r2SCAN+rVV10 predicts that NH/TiN(111) (1 ML, adsorbed at the next-layer N sites) (1.47 nm² cell) has an E_vac − EF of 2.49 eV.